Br2CsI4Rb (R-3m); PET-MAD-S 1.6 (machine-learned potential); ΔEf: -1.05 eV per atom
GeHfO8Si2 (P3); r²SCAN; mean atomic volume: 18.6 Å³ per atom
OsV2 (P-3m1); GGA-PBEsol; density of electronic states g(E) within roughly 0.2 eV on either side of the Fermi level: 0.635 states/eV per atom; mean carrier speed at the Fermi energy: 4.867 10⁵ m/s
Si2GeC3 (Cm), -1.6% biaxial strain in the (100) plane; GGA-PBEsol; mean atomic volume: 10.6 Å³ per atom